[r2SCAN] wurtzite Al0.83Sc0.17N containing 16.7 at.% gallium relative to total cations, stress-free, one quasi-random Al32Sc8Ga8N48 cell, uniform polarization reversal through the layered hexagonal structure (remark: the same calculation in r2SCAN+rVV10 missed its lab check; real films switch at far lower fields): intrinsic coercive field from the maximum slope of the switching path, forward = 26.5 MV/cm, intrinsic switching field from the maximum slope of the energy path, backward = 26.6 MV/cm
[RPBE on rescaled r2SCAN geometries] TiSi in Pnma, interstitial oxygen (O_i), another low site, O next to 4 Ti and 2 Si, 1.91 Å from the nearest ideal Ti site (remark: not checked against measurements): ΔE without ZPE vs. the lowest-energy r2SCAN site (O next to 1 Si and 3 Ti) = 0.03 eV
[CCSD(T)//ωB97X-D3(BJ)] dissociation of ReO3H into ReO2H and O in the gas phase (remark: not checked against measurements; some of this molecule's thresholds have a large triples correction; a ground state's spin is unsure): dissociation energy at 0 K = 6.72 eV
[PBEsol on rescaled r2SCAN geometries] MoSi2 in I4/mmm, isolated [100] nanowire with a diameter of 1.06 nm, made, 21 atoms per repeat, as Mo7Si14 (remark: functionals differ widely on its moments; its moments gain little, and may vanish with more k-points): largest atomic moment, m_max = 0.00 Bohr magnetons
[ωB97M-V without VV10//ωB97X-D3(BJ)] gaseous MnCl(CO), name: carbonylchloromanganese: magnitude of the dipole moment = 2.25 D
[PBEsol] Ru_6 on ML 1T-HfS2, unreacted with the surface (remark: the same calculation in r2SCAN+rVV10 missed its lab check; a larger cell may hold a lower, longer shape; rests on an intact structure that is metastable against reacting with the surface; the flat form isn't level): energy of the heaped or upright form less the flat-lying form = 0.00 eV
[B2GP-PLYP-D3(BJ)//ωB97X-D3(BJ)] gaseous Bi(vinyl)2, name: divinylbismuth (remark: not checked against measurements): vertical ionization energy = 6.89 eV, AIE = 6.89 eV, vertical electron affinity = 1.11 eV, adiabatic electron affinity Eea = 1.25 eV, anion VDE = 1.23 eV
[ωB97M-V//ωB97X-D3(BJ)] gaseous SnH3(NH2), name: amidotrihydridotin: energy change of the cation on relaxation from the neutral geometry = -0.77 eV
[r2SCAN] H_i defect in amorphous Ga-Zn oxide, cation ratio Ga:Zn = 1:5, 150-atom sample no. 1 (remark: a learned potential made the glass; not checked against measurements; the RPA puts such levels lower in energy): depth of the (+1/-1) level below the conduction band edge with each charge state at its most stable site and only the hydride counted at -1 = -0.69 eV, depth of the thermodynamic transition level ε(+1/-1) below the CBM, using the most stable site for each charge = -0.60 eV
[optB88-vdW//r2SCAN+rVV10] a-WO3 with 4.1 OH/nm² (W native oxide model), reaction O-H* + RuO4 → O-RuO3(OH)*, 1.46 nm² cell (remark: r2SCAN+rVV10 missed its lab check on barriers; a lower path may exist; one patch of a glass that a learned potential made): barrier height measured from the adsorbed state = 1.25 eV, transition-state energy relative to the separated reactants = 0.55 eV
[ωB97M-V//ωB97X-D3(BJ)] gaseous Rh(NMe2)3, name: tris(dimethylamido)rhodium (remark: a structure keeps a stray imaginary mode): energy change of the cation on relaxation from the neutral geometry = -0.05 eV
[r2SCAN on HSE06 geometries] 4H-SiC, vacancy–oxygen defect pair (V_Si–O_C), 4H polytype, charge +1, spin 3/2, on the hexagonal site of C and the quasi-cubic site of Si, about Cs symmetry, nucleus: C with 4 Si at 1.86 to 1.95 Å, 3.12 Å from the atom with the most spin (remark: a state with opposed spins is lower; not HSE06's ground state): Voronoi spin population of the atom = 0.051 electrons
[r2SCAN on r2SCAN+rVV10 geometries] amorphous Al2O3 with 7.2 OH per nm², C atom (bonded to 3 C) of intact adsorbed benzaldehyde, coverage 0.90 per nm² (remark: one small patch, and a learned potential made the glass; the surface is metastable, as it has a lower form; less sure, as electrons probably drifted into a level that the hole pulls down): Bader charge of C with the core hole (hole charge included) = -1.24 e, Bader electrons gained by the adsorbate upon core-hole creation (overestimates the charge transfer) = 0.14
[B2GP-PLYP-D3(BJ)//ωB97X-D3(BJ)] electron-attachment-induced dissociation of gaseous AsS into As⁻ and a neutral sulfur atom (remark: not checked against measurements): 0 K thermochemical limit for the reaction = 3.21 eV
[r2SCAN+rVV10] zincblende Al0.75Sc0.25N with 2.08% Gd cation substitution, stress-free, one quasi-random Al35Sc12GdN48 cell: effective coordination number of N = 3.8, mean interatomic distance from N to its bonded neighbors = 1.940 angstrom
[r2SCAN] N on O's site in a stack of amorphous Al2O3 between Mo(110) electrodes, 1.1 Å from the electrode's outer plane at interface 1, at a site bonded to 1 Al + 3 Mo, 8.9×10¹³ per cm² (remark: one site in one model): number of electrons transferred from the defect to the electrode (Bader) = -0.26, d_min of the N atom (bond to Al) = 1.84 angstrom, net Bader charge of the N atom = -1.60 e